SevenNet-l3i5 (machine-learned potential) gives Ni6GaSn (P-6m2) (+1.2% biaxial strain in the (0001) plane) a ΔE vs. the undeformed cell of 2.880 meV/atom and a direction-averaged in-plane stress σip (positive for tension) of 3.049 GPa.
SevenNet-0 (machine-learned potential) gives NbRu (P4/mmm) (+0.5% uniaxial strain along [110]) a ΔE vs. the undeformed cell of 0.052 meV/atom and a σ (uniaxial, tension positive) of 0.198 GPa.